Relaxed structures from a DFT study of F on P's site in InAlP2 (P-4m2)

They can include metastable forms and reference structures, such as a clean host or a free molecule. Learned potentials proposed many of the starting structures, and made any amorphous part.

A periodic cell (Al24FIn24P47, charge -2), relaxed in r2SCAN with forces of up to 0.15 eV/Å left:
96
Lattice="0 8.0328 11.3876 8.0328 -12.0491 0 8.0328 12.0491 0" pbc="T T T"
In 4.029 -4.04 0.023
In 12.046 -4.036 0.021
In 8.027 -0.052 0.025
In 4.009 -0.007 0.014
In 7.983 4.03 0.007
In 8.043 8.168 0.028
In 8.061 -4.213 0.08
In 7.481 -8.864 0.552
P 8.04 -6.304 1.544
P 8.028 1.992 1.542
P 11.907 1.993 1.525
P 8.033 6.07 1.533
P 8.074 10.274 1.464
P 8.044 -2.093 1.552
P 4.036 -2.017 1.567
P 12.061 -2.009 1.558
P 4.146 2.008 1.564
P 4.013 5.993 1.567
P 12.062 5.987 1.562
F 0.984 1.771 2.077
Al 13.977 2.285 2.657
Al 10.014 -6.078 2.848
Al 6.03 6.046 2.847
Al 10.041 6.008 2.842
Al 6.087 10.139 2.795
Al 10.033 10.07 2.828
Al 6.069 -6.055 2.866
Al 6.045 -2.024 2.871
Al 10.05 -2.039 2.862
Al 6.087 2.004 2.875
Al 9.987 1.972 2.858
Al 2.342 1.953 3.068
P 14.12 0.167 3.997
P 10.028 3.993 4.146
P 10.023 8.032 4.116
P 6.036 8.091 4.106
P 10.046 -4.056 4.153
P 6.028 -4.03 4.156
P 6.072 -0.012 4.175
P 10.056 -0.03 4.165
P 2.063 3.998 4.22
P 6.057 4.024 4.158
P 13.993 4.055 4.242
P 2.122 -0.068 4.263
In 12.147 0.029 5.63
In 8.028 12.076 5.648
In 8.039 -4.029 5.72
In 4.076 3.997 5.749
In 8.048 3.979 5.735
In 4.038 8.04 5.693
In 8.024 8.022 5.688
In 12.026 8.006 5.684
In 8.024 16.045 5.703
In 4.106 -0.052 5.795
In 8.067 -0.042 5.754
In 11.993 3.981 5.767
P 8.009 10.05 7.215
P 4.033 10.068 7.214
P 8.036 -6.051 7.259
P 8.038 -2.046 7.293
P 4.049 1.984 7.303
P 8.043 1.975 7.295
P 12.018 1.959 7.293
P 4.055 6.019 7.25
P 8.027 6.012 7.253
P 11.992 6.008 7.255
P 12.043 9.977 7.278
P 8.02 14.044 7.257
Al 2.034 6.016 8.54
Al 14.021 5.986 8.524
Al 6.014 10.028 8.539
Al 10.005 10.023 8.534
Al 6.002 -2.066 8.585
Al 10.072 -1.968 8.591
Al 6.051 1.942 8.628
Al 6.038 5.998 8.577
Al 10.014 5.992 8.575
Al 6.007 14.029 8.563
Al 10.027 14.047 8.551
Al 10.026 1.866 8.653
P 2.02 4.01 9.847
P 14.036 7.948 9.8
P 2.076 8.009 9.783
P 10.014 8.015 9.844
P 9.978 12.037 9.821
P 6.03 -0.074 9.884
P 6.059 3.983 9.881
P 10.034 3.962 9.856
P 14.062 3.997 9.852
P 6.029 8.018 9.851
P 5.969 12.023 9.857
P 9.804 -0.078 9.999
In 8.068 -3.573 11.286
In 12.055 8.02 11.365
In 3.887 12.032 11.355
In 12.004 12.026 11.35

A periodic cell (Al12FIn12P23, charge -2), relaxed in r2SCAN with forces of up to 0.53 eV/Å left:
48
Lattice="-4.0164 -8.0328 -5.6938 4.0164 -8.0328 5.6938 -8.0328 4.0164 5.6938" pbc="T T T"
F -3.491 -6.077 -3.078
Al -6.024 -5.775 -3.122
Al -1.838 -6.064 -2.564
P -5.99 -7.872 -1.735
P -2.062 -12.116 -1.614
P -1.905 -8.149 -1.458
P -6.07 -3.975 -1.533
P -1.938 -3.983 -1.442
In -7.966 -8.019 -0.102
In -4.037 -8.037 -0.085
In -8.084 -4.037 -0.013
In -4.044 -4.023 -0.008
In -0.507 -12.83 0.389
P -0.014 -10.348 1.506
P -4.042 -10.052 1.467
P -8.038 -6.058 1.523
P -4.069 -6.058 1.527
P -0.025 -6.066 1.488
P -4.051 -1.988 1.518
P 0.041 -1.789 1.496
P -8.083 -2.019 1.559
Al -6.022 -10.055 2.817
Al -2.017 -10.065 2.785
Al 1.952 -10.105 2.812
Al -10.036 -6.062 2.839
Al 1.965 -6.062 2.789
Al -2.038 -6.029 2.785
Al -6.056 -2.044 2.833
Al -1.993 -1.913 2.762
Al -6.063 -6.15 2.881
P -5.985 -12.127 4.014
P -2.055 -3.969 4.025
P 1.971 -8.084 4.054
P -2.076 -8.043 4.076
P -6.038 -4.078 4.108
P -6.032 -0.028 4.12
P -6.237 -8.134 4.21
In -7.978 -11.634 5.557
In -4.14 -8.069 5.607
In -0.037 -8.043 5.599
In -0.067 -4.047 5.606
In -4.02 -4.034 5.651
In -7.956 -4.221 5.783
In -7.967 0.105 5.777
P -4.085 -6.063 7.188
P -0.128 -6.054 7.152
P -4.023 -2.012 7.179
Al -2.074 -6.091 8.455

A periodic cell (Al24FIn24P47, charge -2), relaxed in r2SCAN with forces of up to 0.28 eV/Å left:
96
Lattice="0 8.0328 11.3876 8.0328 -12.0491 0 8.0328 12.0491 0" pbc="T T T"
In 4.032 -4.038 0.021
In 12.05 -4.022 0.025
In 3.994 -0.001 0.012
In 8.038 -0.03 0.04
In 7.979 4.039 0.013
In 8.051 8.161 0.035
In 8.071 -4.193 0.081
In 7.515 -8.782 0.512
P 11.907 2.008 1.545
P 8.04 6.073 1.546
P 8.077 10.261 1.49
P 8.056 -6.275 1.562
P 8.048 -2.079 1.554
P 4.034 -2.015 1.561
P 12.065 -1.997 1.558
P 3.971 2.01 1.589
P 7.97 2.012 1.56
P 4.015 6.006 1.568
P 12.07 5.997 1.563
Al 14.04 2.285 2.625
F 0.524 1.972 2.679
Al 10.05 6.016 2.847
Al 6.031 6.053 2.85
Al 6.081 10.142 2.81
Al 10.042 10.054 2.838
Al 10.032 -6.05 2.868
Al 6.072 -6.04 2.866
Al 6.041 -2.017 2.863
Al 10.054 -2.019 2.859
Al 5.987 2.007 2.864
Al 9.962 1.992 2.856
Al 2.175 1.986 3.146
P 14.109 0.172 4
P 6.057 4.027 4.147
P 10.032 8.03 4.133
P 6.039 8.094 4.114
P 6.029 -4.017 4.158
P 10.052 -4.027 4.159
P 6.052 -0.007 4.168
P 10.046 -0.011 4.158
P 10.04 4.008 4.153
P 14.032 4.058 4.221
P 2.113 -0.085 4.268
P 2.102 4.062 4.276
In 12.134 0.05 5.623
In 8.016 12.074 5.649
In 8.042 -4.017 5.717
In 8.058 -0.019 5.738
In 8.052 3.999 5.724
In 8.026 8.031 5.695
In 12.037 8.007 5.693
In 4.041 8.054 5.7
In 8.038 16.071 5.716
In 4.103 -0.049 5.8
In 4.116 4.028 5.782
In 12.029 3.999 5.754
P 4.034 10.091 7.211
P 8.008 10.056 7.225
P 8.038 -6.024 7.271
P 8.031 -2.026 7.277
P 4.047 1.993 7.311
P 8.04 1.994 7.282
P 12.027 1.98 7.289
P 4.076 6.047 7.273
P 8.031 6.023 7.26
P 12.027 6.018 7.276
P 12.041 9.978 7.285
P 8.015 14.05 7.254
Al 2.041 6.018 8.533
Al 6.012 10.044 8.545
Al 10.004 10.03 8.544
Al 6.007 -2.051 8.579
Al 10.067 -1.959 8.571
Al 10.023 1.896 8.636
Al 6.054 1.96 8.618
Al 6.051 6.022 8.601
Al 10.027 6.004 8.575
Al 14.05 6.028 8.567
Al 6.01 14.045 8.572
Al 10.022 14.052 8.554
P 2.022 4.017 9.847
P 2.078 8.015 9.757
P 9.98 12.043 9.832
P 6.019 -0.06 9.867
P 6.065 3.994 9.887
P 10.042 3.976 9.856
P 14.067 4.016 9.863
P 6.038 8.045 9.873
P 10.024 8.024 9.852
P 14.093 8.001 9.862
P 5.96 12.035 9.869
P 9.804 -0.06 9.979
In 8.152 -3.553 11.373
In 12.063 8.045 11.38
In 3.872 12.043 11.368
In 12.007 12.027 11.362

A periodic cell (Al24FIn24P47, charge -1, atomic moments summing to 0.4 μB), relaxed in r2SCAN with forces of up to 0.25 eV/Å left:
96
Lattice="0 8.0328 11.3876 8.0328 -12.0491 0 8.0328 12.0491 0" pbc="T T T"
In 8.049 -4.201 0.05
In 4.023 -4.026 0.01
In 12.048 -4.023 0.011
In 4.004 -0.003 0.006
In 8.029 -0.042 0.025
In 8.006 4.045 0.001
In 8.042 8.183 0.026
In 7.853 -8.658 0.162
P 8.036 -6.315 1.517
P 8.042 -2.097 1.537
P 12.056 -2.003 1.547
P 8.018 2.009 1.539
P 11.936 2.006 1.522
P 12.056 6.004 1.546
P 8.034 6.088 1.528
P 8.05 10.297 1.49
P 4.027 -2.011 1.557
P 4.086 2.006 1.572
P 4.016 6.01 1.557
F 0.791 1.965 2.222
Al 13.992 2.119 2.695
Al 6.051 -6.068 2.834
Al 10.025 -6.083 2.839
Al 6.04 -2.028 2.85
Al 10.044 -2.032 2.845
Al 6.033 6.045 2.842
Al 10.039 6.027 2.833
Al 6.059 10.115 2.813
Al 10.034 10.08 2.828
Al 6.061 2.005 2.868
Al 9.991 1.997 2.851
Al 2.27 1.994 3.077
P 10.035 -4.052 4.126
P 6.032 -4.043 4.13
P 10.051 -0.017 4.14
P 14.094 0.102 4.06
P 6.057 4.029 4.149
P 10.042 4.015 4.137
P 10.024 8.046 4.11
P 6.035 8.077 4.107
P 2.096 -0.046 4.24
P 6.061 -0.017 4.157
P 2.088 4.037 4.245
P 14.05 4.008 4.158
In 8.035 -4.023 5.697
In 8.064 -0.024 5.72
In 12.1 0.024 5.655
In 8.056 4.005 5.713
In 12.044 3.996 5.712
In 4.025 8.035 5.671
In 8.027 8.031 5.682
In 12.034 8.006 5.663
In 8.033 12.074 5.671
In 8.036 16.057 5.697
In 4.092 -0.035 5.767
In 4.096 4.042 5.769
P 8.032 -6.031 7.249
P 8.028 6.026 7.246
P 12.03 6.014 7.245
P 8.013 10.048 7.219
P 12.03 9.986 7.246
P 4.028 10.053 7.211
P 8.03 -2.031 7.263
P 4.037 2.002 7.283
P 8.039 1.993 7.262
P 12.031 1.989 7.271
P 4.045 6.058 7.276
P 8.02 14.056 7.255
Al 5.988 -2.036 8.541
Al 10.067 -2.001 8.547
Al 14.045 6.016 8.537
Al 6.016 10.036 8.534
Al 10.01 10.03 8.532
Al 10.029 14.062 8.549
Al 10.025 1.941 8.598
Al 6.041 1.985 8.582
Al 2.012 6.04 8.552
Al 6.042 6.026 8.578
Al 10.026 6.004 8.551
Al 6.013 14.053 8.561
P 6.004 -0.036 9.831
P 2.011 4.028 9.843
P 10.036 3.985 9.848
P 2.013 8.039 9.83
P 10.012 8.019 9.832
P 14.038 8.009 9.818
P 5.992 12.037 9.845
P 10.003 12.045 9.819
P 9.926 -0.054 9.916
P 6.049 4.001 9.866
P 14.063 4.021 9.852
P 6.031 8.04 9.856
In 8.007 -3.552 11.372
In 12.034 8.03 11.365
In 3.955 12.04 11.38
In 12.02 12.038 11.356

A periodic cell (Al24FIn24P47, charge -1, atomic moments summing to 0.4 μB), relaxed in r2SCAN with forces of up to 0.24 eV/Å left:
96
Lattice="0 8.0328 11.3876 8.0328 -12.0491 0 8.0328 12.0491 0" pbc="T T T"
In 8.016 -11.554 0.007
In 8.049 -4.197 0.048
In 4.019 -4.024 0.012
In 12.045 -4.017 0.013
In 3.989 0 0.007
In 8.024 -0.036 0.029
In 8.005 4.047 0.004
In 8.04 8.194 0.03
In 7.903 -8.628 0.115
P 8.04 -6.315 1.513
P 8.038 -2.094 1.537
P 7.986 2.013 1.546
P 11.929 2.007 1.539
P 12.054 6.005 1.548
P 8.031 6.094 1.528
P 8.049 10.31 1.495
P 4.021 -2.008 1.559
P 12.053 -2 1.551
P 4.014 2.008 1.579
P 4.013 6.013 1.557
F 0.626 1.971 2.412
Al 14.006 2.09 2.7
Al 6.051 -6.073 2.83
Al 10.025 -6.077 2.843
Al 6.034 -2.029 2.849
Al 10.04 -2.027 2.847
Al 6.03 6.047 2.841
Al 10.035 6.03 2.836
Al 6.056 10.114 2.817
Al 10.031 10.082 2.834
Al 6.014 2.007 2.865
Al 9.971 2.002 2.851
Al 2.196 1.998 3.101
P 6.031 -4.047 4.127
P 10.032 -4.046 4.128
P 10.043 -0.013 4.141
P 14.085 0.089 4.076
P 6.047 4.031 4.147
P 10.039 4.019 4.14
P 14.056 3.998 4.146
P 10.022 8.048 4.115
P 6.034 8.076 4.109
P 6.049 -0.015 4.154
P 2.093 -0.052 4.253
P 2.087 4.05 4.257
In 8.031 -4.021 5.698
In 8.054 -0.018 5.717
In 12.09 0.026 5.66
In 8.048 4.011 5.71
In 12.053 4.004 5.702
In 4.024 8.035 5.67
In 8.025 8.033 5.686
In 12.035 8.008 5.665
In 8.027 12.069 5.679
In 8.03 16.063 5.702
In 4.09 -0.034 5.774
In 4.096 4.046 5.776
P 8.024 6.028 7.249
P 12.034 6.02 7.25
P 8.012 10.046 7.229
P 4.027 10.052 7.209
P 8.025 -6.025 7.254
P 8.025 -2.025 7.261
P 4.035 2.004 7.289
P 8.035 2 7.259
P 12.037 2.001 7.264
P 4.042 6.063 7.281
P 12.031 9.986 7.253
P 8.02 14.058 7.257
Al 5.988 -2.034 8.546
Al 10.067 -2.003 8.538
Al 6.012 10.037 8.538
Al 10.01 10.031 8.539
Al 6.041 1.988 8.586
Al 10.03 1.962 8.581
Al 2.007 6.043 8.553
Al 6.038 6.032 8.582
Al 10.025 6.012 8.552
Al 14.045 6.03 8.551
Al 6.013 14.058 8.563
Al 10.026 14.063 8.555
P 6.006 -0.034 9.838
P 2.008 4.032 9.846
P 10.035 3.994 9.847
P 2.003 8.042 9.828
P 10.011 8.022 9.839
P 14.046 8.023 9.841
P 5.991 12.04 9.848
P 10.007 12.046 9.827
P 9.95 -0.037 9.883
P 6.045 4.005 9.868
P 14.062 4.028 9.856
P 6.023 8.044 9.864
In 12.032 8.04 11.376
In 3.954 12.043 11.382
In 12.024 12.033 11.369

A periodic cell (Al24FIn24P47, charge -1, atomic moments summing to 0.4 μB), relaxed in r2SCAN with forces of up to 0.26 eV/Å left:
96
Lattice="0 8.0328 11.3876 8.0328 -12.0491 0 8.0328 12.0491 0" pbc="T T T"
In 4.023 -4.03 0.01
In 12.047 -4.03 0.014
In 4.013 -0.006 0.011
In 8.031 -0.047 0.021
In 8.001 4.039 0.001
In 8.041 8.163 0.021
In 8.047 -4.202 0.053
In 7.765 -8.694 0.259
P 8.03 -6.304 1.529
P 8.042 -2.097 1.538
P 12.057 -2.006 1.546
P 8.047 2.002 1.535
P 11.951 2.006 1.51
P 12.056 6 1.546
P 8.032 6.078 1.531
P 8.051 10.268 1.49
P 4.032 -2.016 1.558
P 4.147 2.003 1.57
P 4.016 6.003 1.56
F 0.937 1.952 2.062
Al 14.008 2.161 2.668
Al 6.048 -6.058 2.843
Al 10.023 -6.086 2.84
Al 10.046 -2.037 2.844
Al 6.032 6.042 2.845
Al 10.04 6.022 2.833
Al 6.06 10.115 2.811
Al 10.039 10.073 2.826
Al 6.043 -2.028 2.854
Al 6.102 2.003 2.874
Al 10.012 1.99 2.851
Al 2.325 1.986 3.055
P 14.109 0.122 4.034
P 10.037 -4.056 4.128
P 6.028 -4.038 4.138
P 10.059 -0.024 4.141
P 10.044 4.007 4.137
P 10.023 8.041 4.11
P 6.032 8.078 4.11
P 2.096 -0.044 4.228
P 6.071 -0.018 4.162
P 2.084 4.02 4.232
P 6.064 4.027 4.154
P 14.045 4.017 4.169
In 12.115 0.026 5.644
In 8.036 -4.027 5.698
In 8.072 -0.031 5.726
In 8.06 3.997 5.72
In 12.035 3.979 5.721
In 4.023 8.037 5.677
In 8.027 8.028 5.682
In 12.03 8.002 5.668
In 8.033 12.075 5.663
In 8.039 16.05 5.697
In 4.092 -0.035 5.761
In 4.092 4.034 5.763
P 8.036 -6.037 7.247
P 8.03 6.021 7.246
P 12.024 6.002 7.242
P 8.011 10.048 7.214
P 12.028 9.987 7.244
P 4.025 10.06 7.212
P 8.032 -2.037 7.267
P 4.036 1.998 7.282
P 8.041 1.984 7.27
P 12.021 1.974 7.283
P 4.045 6.052 7.272
P 8.017 14.051 7.254
Al 5.987 -2.038 8.538
Al 14.042 6 8.526
Al 6.015 10.033 8.532
Al 10.008 10.026 8.528
Al 10.028 14.058 8.545
Al 10.062 -1.994 8.561
Al 10.014 1.912 8.624
Al 6.041 1.976 8.585
Al 2.015 6.036 8.553
Al 6.042 6.018 8.575
Al 10.026 5.993 8.554
Al 6.009 14.043 8.56
P 6.003 -0.044 9.834
P 2.013 4.023 9.841
P 14.061 4.012 9.85
P 2.021 8.037 9.833
P 10.013 8.013 9.827
P 14.027 7.994 9.798
P 5.987 12.031 9.847
P 9.994 12.042 9.814
P 6.048 3.995 9.866
P 10.035 3.973 9.852
P 6.033 8.034 9.851
P 9.879 -0.078 9.966
In 12.011 12.042 11.345
In 7.997 -3.612 11.354
In 12.036 8.023 11.359
In 3.945 12.033 11.381

A periodic cell (Al12FIn12P23, charge +1, atomic moments summing to 0.4 μB), relaxed in r2SCAN:
48
Lattice="-4.0164 -8.0328 -5.6938 4.0164 -8.0328 5.6938 -8.0328 4.0164 5.6938" pbc="T T T"
F -4.019 -6.016 -3.191
Al -5.872 -6.016 -2.7
Al -2.149 -6.015 -2.709
P -2.067 -12.054 -1.656
P -2.033 -8.061 -1.556
P -5.992 -8.043 -1.52
P -5.998 -3.993 -1.504
P -2.035 -3.974 -1.538
In -3.995 -12.062 -0.009
In -3.998 -8.057 0.039
In -8.048 -3.999 0.015
In -4.006 -3.98 0.065
P 0.016 -10.16 1.5
P -3.977 -10.068 1.547
P -8.047 -6.023 1.521
P -0.022 -6.03 1.495
P -0.04 -1.885 1.494
P -4.012 -6.031 1.553
P -8.204 -1.995 1.572
P -4.065 -1.98 1.588
Al -1.975 -10.061 2.843
Al -6 -10.043 2.79
Al -10.065 -6 2.781
Al -6.037 -6.009 2.817
Al -2.003 -6.031 2.843
Al -6.119 -2.001 2.834
Al -2.029 -1.989 2.844
P -5.961 -12.054 4.066
P -5.977 -8.042 4.085
P -1.979 -8.049 4.127
P 1.951 -8.037 4.051
P -6.045 -4.01 4.115
P -1.98 -4.013 4.119
P -6.04 0.01 4.108
In -8.049 -8.07 5.5
In -4.01 -4.019 5.639
In -3.995 -8.047 5.678
In 0.015 -8.031 5.706
In -8.034 -4.061 5.675
In -8.03 0.045 5.677
In -4.038 -0.002 5.668
P -3.951 -6.027 7.204
P -4.002 -2.018 7.199
P 0.19 -6.017 7.257
Al -5.984 -6.048 8.47
Al -1.916 -6.043 8.487
Al -6.035 -2.015 8.451
In -4.019 -3.985 11.184

A periodic cell (Al12FIn12P23, charge +1, net moment 1 μB), relaxed in HSE06:
48
Lattice="-4.0164 -8.0328 -5.6938 4.0164 -8.0328 5.6938 -8.0328 4.0164 5.6938" pbc="T T T"
F -4.02 -6.011 -3.201
Al -5.875 -6.018 -2.7
Al -2.149 -6.017 -2.709
P -2.068 -12.058 -1.651
P -2.037 -8.061 -1.544
P -5.994 -8.05 -1.519
P -6 -3.989 -1.503
P -2.037 -3.976 -1.534
In -4.004 -8.058 0.047
In -8.049 -4.005 0.013
In -4.009 -3.977 0.062
P 0.014 -10.164 1.491
P -3.977 -10.07 1.547
P -8.041 -6.025 1.523
P -4.01 -6.024 1.547
P -0.025 -6.027 1.484
P -0.031 -1.886 1.494
P -8.203 -2.001 1.563
P -4.067 -1.979 1.586
Al -1.973 -10.055 2.843
Al -6.007 -10.048 2.782
Al -10.06 -5.999 2.786
Al -6.031 -6.013 2.818
Al -2.001 -6.033 2.84
Al -6.125 -2.001 2.841
Al -2.025 -1.994 2.84
P 1.952 -8.04 4.043
P -5.966 -12.048 4.072
P -5.973 -8.051 4.079
P -1.981 -8.045 4.142
P -6.042 -4.017 4.121
P -1.981 -4.017 4.122
P -6.038 0.012 4.121
In -8.045 -8.057 5.487
In -4.009 -4.021 5.643
In -4.004 -8.046 5.682
In 0.025 -8.034 5.701
In -8.033 -4.062 5.675
In 0.02 -4.032 5.687
In -8.034 0.048 5.678
In -4.032 0.005 5.668
P -3.952 -6.024 7.201
P 0.189 -6.025 7.249
P -4.007 -2.015 7.189
Al -6.039 -2.016 8.445
Al -5.987 -6.054 8.467
Al -1.916 -6.041 8.49
In -4.025 -4 11.178

A periodic cell (Al12FIn12P23, charge -1, net moment 1 μB), relaxed in HSE06 with forces of up to 0.21 eV/Å left:
48
Lattice="-4.0164 -8.0328 -5.6938 4.0164 -8.0328 5.6938 -8.0328 4.0164 5.6938" pbc="T T T"
F -3.706 -6.056 -2.973
Al -5.798 -5.883 -3.013
Al -1.958 -6.042 -2.584
P -2.044 -12.084 -1.66
P -5.973 -7.931 -1.661
P -6.016 -3.992 -1.557
P -1.939 -8.125 -1.483
P -1.959 -3.957 -1.473
In -4.02 -8.06 -0.031
In -8.063 -4.029 -0.04
In -4.025 -3.996 0.017
In -0.246 -12.655 0.1
P 0.01 -10.321 1.458
P -4.005 -10.071 1.499
P -8.037 -6.043 1.504
P -4.051 -6.047 1.526
P -0.026 -6.043 1.465
P -8.144 -2.017 1.549
P -4.05 -1.978 1.542
P 0.012 -1.761 1.46
Al -1.97 -10.061 2.789
Al -6.006 -10.047 2.808
Al -10.052 -6.026 2.795
Al -2.022 -6.03 2.799
Al -6.088 -2.024 2.829
Al -1.986 -1.937 2.788
Al -6.06 -6.102 2.858
P -6.006 -12.087 4.043
P 1.976 -8.061 4.048
P -2.036 -8.047 4.101
P -6.037 -4.056 4.109
P -2.013 -3.986 4.062
P -6.033 0 4.107
P -6.175 -8.103 4.183
In -8.034 -11.644 5.564
In -4.095 -8.059 5.626
In -0.004 -8.02 5.638
In -4.008 -4.023 5.639
In -0.001 -4.046 5.624
In -3.972 0.012 5.599
In -7.973 -4.175 5.748
In -7.978 0.118 5.742
P -4.022 -6.047 7.18
P 0.058 -6.026 7.201
P -4.004 -2.001 7.172
Al -1.983 -6.054 8.448
Al -6.044 -6.063 8.474
Al -6.059 -2.034 8.452

A periodic cell (Al12FIn12P23, charge +2), relaxed in DD-RSH-CAM with forces of up to 0.25 eV/Å left:
48
Lattice="-4.0164 -8.0328 -5.6938 4.0164 -8.0328 5.6938 -8.0328 4.0164 5.6938" pbc="T T T"
Al -6.061 -6.029 -2.959
P -2.103 -12.052 -1.594
P -6.009 -7.998 -1.612
P -6.01 -4.057 -1.608
P -2.018 -8.058 -1.534
P -2.012 -4.008 -1.534
In -8.007 -8.025 -0.04
In -4.06 -8.009 0.001
In 0.022 -8.048 0.036
In -7.985 -4.073 -0.011
In -4.053 -4.046 0.005
P -4.038 -10.027 1.533
P -8.003 -6.048 1.55
P -7.923 -2.023 1.499
P -3.993 -2.018 1.524
F -0.798 -14.061 1.593
P -0.028 -10.086 1.599
P -4.021 -6.031 1.562
P -0.012 -6.025 1.556
P 0.004 -1.962 1.587
Al -6.042 -10.035 2.811
Al -9.999 -6.012 2.809
Al -2.021 -6.023 2.848
Al -2.07 -10.056 2.86
Al -6.011 -6.019 2.855
Al -5.954 -2.011 2.856
Al -2.031 -1.996 2.853
Al -9.537 -2.02 3.15
P -5.991 -12.017 4.142
P -2.03 -8.039 4.117
P 1.921 -8.024 4.099
P -6.032 -4.02 4.146
P -2.028 -4.01 4.113
P -6.024 0.003 4.139
P -6.001 -8.06 4.151
In -8.09 -7.768 5.475
In -3.996 -7.997 5.709
In -0.064 -8.031 5.704
In -4.017 -4.007 5.68
In -0.07 -4.007 5.703
In -8 0.011 5.726
P -4.023 -6.002 7.248
P -0.064 -6.016 7.228
P -4.015 -1.994 7.218
Al -6.01 -6.044 8.513
Al -2.027 -6.029 8.543
Al -6.013 -2.003 8.488
In -4.062 -4.273 11.165

A periodic cell (Al12FIn12P23, charge +1, net moment 1 μB), relaxed in DD-RSH-CAM with forces of up to 0.30 eV/Å left:
48
Lattice="-4.0164 -8.0328 -5.6938 4.0164 -8.0328 5.6938 -8.0328 4.0164 5.6938" pbc="T T T"
F -4.021 -6.01 -3.199
Al -5.866 -6.018 -2.705
Al -2.157 -6.017 -2.715
P -2.066 -12.058 -1.655
P -2.039 -8.06 -1.553
P -5.991 -8.048 -1.527
P -5.998 -3.991 -1.511
P -2.039 -3.978 -1.543
In -4.004 -8.058 0.046
In -8.048 -4.005 0.012
In -4.009 -3.976 0.062
P 0.014 -10.17 1.496
P -8.041 -6.026 1.529
P -0.024 -6.027 1.49
P -0.032 -1.881 1.499
P -3.977 -10.071 1.555
P -4.01 -6.024 1.553
P -8.208 -2.002 1.569
P -4.069 -1.979 1.593
Al -1.972 -10.056 2.843
Al -6.008 -10.048 2.784
Al -10.06 -6 2.786
Al -6.031 -6.013 2.819
Al -2.001 -6.033 2.841
Al -6.128 -2.001 2.84
Al -2.025 -1.994 2.84
P 1.955 -8.04 4.039
P -5.967 -12.048 4.068
P -5.975 -8.051 4.075
P -1.98 -8.045 4.137
P -6.043 -4.016 4.115
P -1.98 -4.016 4.116
P -6.039 0.012 4.114
In -8.045 -8.074 5.496
In -4.009 -4.02 5.643
In -4.005 -8.047 5.682
In 0.026 -8.034 5.701
In -8.035 -4.064 5.675
In 0.021 -4.032 5.688
In -4.03 0.005 5.665
In -8.036 0.05 5.678
P -3.95 -6.024 7.207
P -4.007 -2.014 7.195
P 0.193 -6.026 7.256
Al -6.038 -2.015 8.446
Al -5.986 -6.054 8.467
Al -1.913 -6.04 8.49
In -4.025 -3.984 11.187

A periodic cell (Al12FIn12P23), relaxed in DD-RSH-CAM with forces of up to 0.27 eV/Å left:
48
Lattice="-4.0164 -8.0328 -5.6938 4.0164 -8.0328 5.6938 -8.0328 4.0164 5.6938" pbc="T T T"
F -4.011 -6 -2.995
Al -5.877 -6.013 -2.669
Al -2.138 -6.008 -2.66
P -2.006 -12.059 -1.675
P -6.005 -8.055 -1.513
P -2.015 -8.074 -1.542
P -6.02 -3.975 -1.494
P -2.025 -3.951 -1.523
In -3.946 -12.079 -0.048
In -3.994 -8.062 0.042
In -8.105 -3.992 -0.011
In 0.002 -3.888 0.01
In -4.013 -3.967 0.064
P 0.027 -10.311 1.431
P -0.03 -6.03 1.442
P -0.026 -1.744 1.443
P -3.955 -10.09 1.53
P -8.058 -6.012 1.517
P -4.016 -6.024 1.554
P -8.217 -1.991 1.57
P -4.063 -1.962 1.593
Al -5.978 -10.054 2.78
Al -1.93 -10.073 2.806
Al -10.088 -6.002 2.773
Al -6.05 -6.032 2.819
Al -1.987 -6.037 2.821
Al -6.132 -1.996 2.839
Al -1.988 -1.978 2.811
P 1.997 -8.047 4.026
P -6.041 -12.048 4.068
P -6.029 -8.057 4.071
P -1.972 -8.058 4.115
P -6.044 -4.023 4.106
P -1.964 -4.012 4.095
P -6.049 0.024 4.11
In -8.068 -11.599 5.593
In -8.05 -8.497 5.589
In -4.029 -8.052 5.637
In -3.996 -4.017 5.629
In 0.058 -8.029 5.668
In -8.022 -4.143 5.696
In -4.047 -0.002 5.677
P -3.959 -6.035 7.183
P -4.007 -2.024 7.203
P 0.194 -6.027 7.256
Al -6.009 -6.05 8.445
Al -6.07 -2.022 8.441
Al -1.929 -6.021 8.484

A periodic cell (Al12FIn12P23, charge -1, net moment 1 μB), relaxed in DD-RSH-CAM with forces of up to 0.48 eV/Å left:
48
Lattice="-4.0164 -8.0328 -5.6938 4.0164 -8.0328 5.6938 -8.0328 4.0164 5.6938" pbc="T T T"
F -3.707 -6.054 -2.975
Al -5.791 -5.886 -3.015
Al -1.967 -6.041 -2.589
P -2.039 -12.083 -1.663
P -5.972 -7.931 -1.668
P -6.016 -3.995 -1.566
P -1.94 -8.122 -1.49
P -1.96 -3.957 -1.481
In -4.021 -8.06 -0.032
In -8.063 -4.029 -0.041
In -4.026 -3.995 0.017
In -0.238 -12.652 0.1
P 0.01 -10.327 1.463
P -4.006 -10.072 1.506
P -8.037 -6.043 1.509
P -4.051 -6.047 1.531
P -0.026 -6.043 1.469
P -4.053 -1.978 1.549
P 0.012 -1.759 1.467
P -8.15 -2.017 1.555
Al -1.97 -10.062 2.789
Al -6.007 -10.047 2.812
Al -10.05 -6.026 2.796
Al -2.022 -6.03 2.799
Al -6.092 -2.024 2.828
Al -1.988 -1.937 2.788
Al -6.06 -6.1 2.858
P -6.009 -12.088 4.041
P 1.978 -8.061 4.045
P -2.035 -8.047 4.095
P -6.037 -4.054 4.102
P -2.011 -3.986 4.056
P -6.033 0 4.101
P -6.176 -8.1 4.178
In -8.035 -11.646 5.571
In -4.095 -8.059 5.626
In -0.004 -8.019 5.639
In -4.008 -4.022 5.639
In 0.001 -4.047 5.625
In -3.971 0.011 5.598
In -7.974 -4.177 5.747
In -7.978 0.12 5.741
P -4.022 -6.047 7.186
P 0.061 -6.026 7.21
P -4.004 -2.001 7.18
Al -1.982 -6.054 8.448
Al -6.044 -6.063 8.473
Al -6.059 -2.034 8.454
